DFT results

At the revTPSS level, monoclinic Cd4SSe3 (space group Pm, #6) (biaxial ε∥ = -0.8%, (001) plane) shows a volume of 28.1 Å³/atom. According to BLYP, rhombohedral LuCuO2 (space group R-3m, #166) (biaxial ε∥ = -1%, (10-10) plane) has a volume of 15.3 Å³/atom.